Simulation summary

- Mo4CuGeC2 in P-6m2: MACE-MPA-0 (machine-learned potential) bulk modulus 161 GPa
- SnCsPBr6 in P312: PET-OMat-S (machine-learned potential) bulk modulus 10 GPa
- MoNbSe4 in Pm: r2SCAN+D3(BJ) bulk modulus 50 GPa
- Al6Nb in C2/m: PET-OMAD-S (machine-learned potential) bulk modulus 94 GPa
- PbBa2SrTe4 in P2/m: DFT-PBEsol bulk modulus 36 GPa
- SrGeSb2O8 in C2/m: MACE-MPA-0 (machine-learned potential) bulk modulus 50 GPa
- Al3PtTi2 in Cmmm: EAM (force field) (remark: doubtful: it relaxed to a cell whose proportions differ from the given one's by over 8%) bulk modulus 108 GPa
- BiZnBaH in P3m1: DFT-r2SCAN bulk modulus 41 GPa
- GaNi6Mg in P4/mmm: MACE-MPA-0 (machine-learned potential) bulk modulus 142 GPa
- AuCaF5 in P-1: SevenNet-0 (machine-learned potential) bulk modulus 14 GPa
- Rh7V in P-6m2: DFT-PBEsol bulk modulus 291 GPa
- RhCoFe4 in F-43m: SevenNet-l3i5 (machine-learned potential) bulk modulus 319 GPa